Computed values

[Stillinger-Weber (force field)] ZnHg2CdS4 (Cm), -1.5% axial strain in the [100] direction: lowest zone-centre optic mode frequency (negative when imaginary) = 62.83 1/cm